First-principles data

Calculations on TiCl2 (space group P-3m1) with HSE06 yield a calculated monolayer band gap of 2.68 eV. With r2SCAN+rVV10, we obtain for Hf(SO$_{4}$)$_{2}$·4H$_{2}$O (space group Fddd) a calculated monolayer band gap of 5.10 eV and a calculated monolayer band gap with spin-orbit coupling of 5.09 eV. Calculations on the lithium rhodium chloride LiRhCl$_{4}$ (space group P2/m) with r2SCAN+rVV10 yield a calculated monolayer band gap of 1.41 eV and a calculated smallest direct gap of the isolated layer of 1.70 eV. Calculations on the strontium calcium bromide SrCa$_{2}$Br$_{6}$ (space group C2/m) with HSE06 yield a calculated monolayer band gap of 6.38 eV. With r2SCAN+rVV10, we obtain for molybdenum disulfide (space group P6$_{3}$/mmc) a calculated monolayer band gap of 1.76 eV and a calculated smallest direct gap of the isolated layer of 1.81 eV. Calculations on the tin vanadium selenide SnVSe$_{4}$ (space group C2/m) with r2SCAN+rVV10 yield a calculated monolayer band gap of 0.00 eV. With HSE06, we obtain for NaMg$_{2}$(SO$_{3}$)$_{2}$(OH)·H$_{2}$O (space group P$\bar{1}$) a calculated monolayer band gap of 5.46 eV. Calculations on C$_{6}$H$_{24}$Ba$_{2}$N$_{2}$NiO$_{24}$ (space group P$\bar{1}$) with r2SCAN+U+rVV10 yield a calculated monolayer band gap of 3.71 eV. Calculations on the indium tantalum iodide InTaI$_{6}$ (space group C2/m) with HSE06 yield a calculated monolayer band gap of 0.25 eV. With r2SCAN+rVV10, we obtain for barium nitride (space group P$\bar{3}$m1) a calculated monolayer band gap of 0.00 eV. With HSE06, we obtain for C12H12Br2CdN2O2 (space group P-1) a calculated monolayer band gap of 3.58 eV. Calculations on BaSrPtZn (space group R3m) with r2SCAN+rVV10 yield a calculated monolayer band gap of 0.00 eV. Calculations on the aluminum telluride Al$_{2}$Te$_{5}$ (space group Cmc2$_{1}$) with HSE06 yield a calculated monolayer band gap of 1.91 eV. Calculations on Mg2Ga2Te5 (space group P-3m1) with HSE06 yield a calculated monolayer band gap of 0.95 eV. With HSE06, we obtain for the iron tantalum fluoride FeTa$_{2}$F$_{12}$ (space group P$\bar{1}$) a calculated monolayer band gap of 3.88 eV. With r2SCAN+rVV10, we obtain for the niobium vanadium telluride Nb$_{3}$VTe$_{8}$ (space group R$\bar{3}$m) a calculated monolayer band gap of 0.00 eV. Calculations on InCrS3 (space group Cmc21) with r2SCAN+rVV10 yield a calculated monolayer band gap of 1.68 eV and a calculated smallest direct gap of the isolated layer of 1.96 eV. Calculations on BSe (space group Fmm2) with HSE06 yield a calculated monolayer band gap of 3.47 eV. With HSE06, we obtain for the calcium cadmium iodide Ca$_{2}$CdI$_{6}$ (space group C2/m) a calculated monolayer band gap of 3.87 eV. With HSE06, we obtain for the calcium neptunium bromide CaNpBr$_{6}$ (space group C2/m) a calculated monolayer band gap of 2.92 eV. With HSE06, we obtain for Mg$_{3}$Si$_{4}$O$_{10}$(O$_{2}$) (space group Cc) a calculated monolayer band gap of 5.67 eV. Calculations on the tin sulfide Sn$_{3}$S$_{4}$ (space group C2/m) with HSE06 yield a calculated monolayer band gap of 1.58 eV. Calculations on Ac(NO$_{3}$)(OH)$_{2}$ (space group P2$_{1}$) with HSE06 yield a calculated monolayer band gap of 5.84 eV. Calculations on Ac2SnI2 (space group R-3m) with HSE06 yield a calculated monolayer band gap of 0.76 eV.